First-principles data

manganese(II) tantalate (space group P4_2/mnm) by r2SCAN+rVV10 → net magnetic moment μ 0.00 μB per atom
tellurium (space group I4_1/amd) by DFT-PBE → net magnetic moment μ 0.00 μB per atom